Simulation summary

## ordered Cd₀.₇₅Hg₀.₂₅SbAs in R3m, no. 160, +1.5% biaxial strain in the (0001) plane
DFT (PBEsol) results
remark: doubtful
energy relative to the unstrained cell: 2.998 meV/atom

## baddeleyite TiO₂, -1.5% biaxial strain in the (001) plane
PET-MAD-S 1.6 (machine-learned potential) results
remark: without LO-TO splitting
top optical phonon: 800 cm⁻¹
experiment: unstrained TiO2 (rutile, P42/mnm): highest zone-centre phonon 826 cm⁻¹ (B2g, highest Raman-active mode)